{"formula": "amorphous Al2SiO5", "case": "one H2O molecule, at one cell's lowest site, centred 2.35 Å from the nearest atom of the undisturbed glass, closest contact H to O 1.55 Å", "xc": "r2SCAN+rVV10", "remark": "not checked against measurements; a learned potential made the glass; for the intact gas, which may also react with the glass", "solution energy E_sol (gas-phase reference, negative = bound) [eV]": -1.25, "change in zero-point energy on dissolution [eV]": 0.11}